DFT results

Calculations on polar orthorhombic (Pca21) ZrO2 with Tm on 6.25% of the cation sites and compensating vacancies on 1.56% of the O sites (zero external stress, random alloy modelled by one Zr30Tm2O63 SQS) with r2SCAN+rVV10 yield a mean q_B(Tm) of 2.20 e, a mean q_B(Zr) of 2.69 e and a mean q_B(O) of -1.35 e.